DFT results

| compound | space group | case | method | remark | result |
|---|---|---|---|---|---|
| FePt$_3$Ga | #15 | (001) surface, d$_{slab}$ = 4.4 Å | DFT-r2SCAN | - | average DOS within approximately ±0.2 eV of the Fermi level 0.435 states/eV per atom; spin polarization around the Fermi energy -26.87 %; maximum local spin moment 3.576 Bohr magnetons |
| Au$_5$Ag$_6$Sn | #71 | (001) surface, d$_{slab}$ = 12.3 Å | DFT-r2SCAN | doubtful | average DOS within approximately ±0.2 eV of the Fermi level 0.257 states/eV per atom |
| CrRh$_5$ | #189 | (10$\bar{1}$0) surface, d$_{slab}$ = 12.0 Å | HSE12s | - | average DOS within approximately ±0.2 eV of the Fermi level 0.743 states/eV per atom |
| Rh3CuGa4 | I4/mmm | (100) surface, 6.0 Å film | DFT-PBEsol | - | average DOS within approximately ±0.2 eV of the Fermi level 0.522 states/eV per atom |
| Ni$_2$AgSn$_4$ | #166 | (10$\bar{1}$1) surface, d$_{slab}$ = 10.9 Å | r2SCAN+rVV10 | - | average DOS within approximately ±0.2 eV of the Fermi level 0.391 states/eV per atom |
| PtCu | #141 | (001) surface, d$_{slab}$ = 20.9 Å | DFT-PBEsol | - | average DOS within approximately ±0.2 eV of the Fermi level 1.013 states/eV per atom |
| TiNb$_2$Mo$_3$ | #35 | - | DFT-PBEsol | - | average DOS within approximately ±0.2 eV of the Fermi level 0.988 states/eV per atom; shear modulus (VRH average) 73.88 GPa; Young's modulus E in the Hill approximation 198.1 GPa; ν (Hill average) 0.341; aggregate compressional wave velocity V$_P$ 5.843 km s⁻¹; shear sound speed (polycrystalline) 2.872 km s⁻¹ |
| Ti$_2$CrCo | #123 | - | DFT (LDA) | - | average DOS within approximately ±0.2 eV of the Fermi level 0.939 states/eV per atom; average v$_F$ 2.601 10⁵ m/s |
| La$_3$CoAl$_3$Si$_2$ | #189 | (10$\bar{1}$0) surface, d$_{slab}$ = 12.2 Å | DFT-HSE06 | - | average DOS within approximately ±0.2 eV of the Fermi level 0.399 states/eV per atom |
| Pt4Sn | I4/m | (110) surface, 8.9 Å film | vdW-DF2 | - | average DOS within approximately ±0.2 eV of the Fermi level 0.797 states/eV per atom |
| LaSb | #123 | (110) surface, d$_{slab}$ = 17.5 Å | DFT-PBEsol | doubtful | average DOS within approximately ±0.2 eV of the Fermi level 0.478 states/eV per atom |
| PtPd$_2$Ni$_4$ | #160 | (11$\bar{2}$0) surface, d$_{slab}$ = 4.0 Å | DFT-PBEsol | - | average DOS within approximately ±0.2 eV of the Fermi level 1.817 states/eV per atom; spin polarization around the Fermi energy -71.75 %; maximum local spin moment 0.926 Bohr magnetons |
| NbPtS2Se2 | Pm | - | HSE06+D3(BJ) | - | average DOS within approximately ±0.2 eV of the Fermi level 0.371 states/eV per atom |
| LiAg$_3$Ru$_2$O$_6$ | #12 | (010) surface, d$_{slab}$ = 8.9 Å | DFT-HSE06 | - | average DOS within approximately ±0.2 eV of the Fermi level 0.110 states/eV per atom; spin polarization around the Fermi energy 10.33 %; maximum local spin moment 0.959 Bohr magnetons |
| TaNbW$_2$ | #225 | (110) surface, d$_{slab}$ = 11.3 Å | MS1 | - | average DOS within approximately ±0.2 eV of the Fermi level 0.783 states/eV per atom |
| Ta5Cu | C2/m | - | HSE12s | - | average DOS within approximately ±0.2 eV of the Fermi level 0.707 states/eV per atom |